Computed values

compound  system  functional  remark  mean bond length of OH bound to 3 cations (at the surface) [Å]  mean Bader charge of OH bound to 3 cations (at the surface) [e]  mean bond length of H2O bound to 1 cation (at the surface) [Å]  mean Bader charge of H2O bound to 1 cation (at the surface) [e]
a free-standing (101) film of 2 cation layers cut from tetragonal (P42/nmc) ZrO2  indexed on a 3.6 × 3.6 × 5.2 Å cell, with 4 H2O taken up on each face per 45 Å² cell  r2SCAN+rVV10  not checked against measurements  2.38  -0.72  2.47  -0.02
free-standing (011) slab of monoclinic (P21/c) HfO2 with 8 cation layers  after adsorption of 3 HF per 37 Å² on each of the two surfaces  r2SCAN+rVV10  not checked against measurements  2.26  -0.68  2.28  0.06